Within r²SCAN, NbN [Fm-3m] (tensile loading in the [111] direction, uniaxial stress state) (remark: in r2SCAN the structure is unstable, or nearly so, even before it's strained) is found to have a distance between the Nb-N neighbours that the load stretches most (at 57.5% tensile strain) of 2.587 Å and a distance between the Nb-N neighbours that the load stretches most (at 60% tensile strain) of 2.611 Å.